## Cs2PtBr6, (110) film, about 8 Å thick
r2SCAN+rVV10 results
ionisation energy: 6.7 eV